Simulation summary

Task: estimate the SCAN+rVV10 result for the (100) surface of BiSb3Te6 [Imm2] (4.3 Å film) (remark: doubtful).
Answer: WF 4.17 eV

Q: What does rev-vdW-DF2 give for a (101) surface slab of In2Pt (roughly 11 Å in thickness, outermost In sites occupied by Al)?
A: The WF is 4.53 eV.

Task: estimate the r2SCAN+rVV10 result for a nanosheet of MnTi2Te6 [C2/m, No. 12] (1 ML).
Answer: WF 4.95 eV

Task: estimate the WC result for the (110) surface of LaPtAuGa2 [P4/nmm] (8.7 Å film).
Answer: WF 3.70 eV

Q: What does rMS-RPBEl give for a (100)-oriented Ga2Au2Y surface [I4/mmm, No. 139] (film thickness 4.0 Å)?
A: The WF is 4.31 eV.

Q: What does HSE12s give for a (10-10) surface slab of In2Rh (roughly 13 Å in thickness, outermost In sites occupied by Al)?
A: The WF is 4.34 eV.

Q: What does HSE06 give for a (010) surface slab of ordered CaGa1.5Al0.5 (approximately 9 Å thick, indexed in the ordered unit cell, with Zn on the outermost Al sites) (remark: doubtful: this k-mesh is coarse for a metal)?
A: The WF is 3.80 eV.

Task: estimate the WC result for the (100) surface of SrMg2In6 [Immm] (4.4 Å film).
Answer: WF 3.18 eV

Task: estimate the WC result for the (11-20) surface of Pt3Ni4 [R3m] (6.6 Å film).
Answer: WF 4.56 eV

Task: estimate the r2SCAN result for a (11-20)-oriented W2NbZrN4 surface [P-6m2, No. 187] (film thickness 4.4 Å).
Answer: WF 3.86 eV

Q: What does SG4 give for the (10-10) surface of CaPtSn [P-62m] (12.7 Å film)?
A: The WF is 2.92 eV.

Q: What does PBEsol give for a (11-20)-oriented Zr2B surface [R3m, No. 160] (film thickness 6.3 Å) (remark: doubtful: the cells may differ in a second way, such as a distortion that only some of them made, so their differences needn't come from the stated change)?
A: The WF is 3.29 eV.